Crystal  Symmetry  Theory  V/N [Å3/atom]
Na2Cd3SnO6  P3112, #151  r²SCAN  12.5